DFT results

amorphous SiO$_2$ with 4.1 OH/nm², reaction O-H* + Ru(EtCp)2 → O-Ru(EtCp)* + EtCpH (Ru(EtCp)2 = bis(ethylcyclopentadienyl)ruthenium) at a full inhibitor layer of benzotriazole (bound by benzotriazole + OH* → C6H4N3* + H2O; 2.1 per nm²), 1.45 nm² supercell
functional: optB88-vdW//r2SCAN+rVV10
remark: not checked against measurements; an unconfirmed saddle; one patch of a glass that a learned potential made; the slab has a lower form
E$_{TS}$ relative to the separated reactants: 0.98 eV
surface reaction barrier starting from the adsorbed state: 2.32 eV

amorphous Al$_2$O$_3$ with 7.2 OH/nm², reaction Mo(CO)6 → Mo(CO)5* + CO at a full inhibitor layer of butylamine (bound by BuNH2 + OH* → C4H10N* + H2O; 3.6 per nm²), 1.11 nm² supercell
functional: HSE06-D3(BJ)//r2SCAN+rVV10
remark: not checked against measurements; an unconfirmed saddle; one patch of a glass that a learned potential made; the slab has a lower form
E$_{TS}$ relative to the separated reactants: 0.84 eV
surface reaction barrier starting from the adsorbed state: 1.33 eV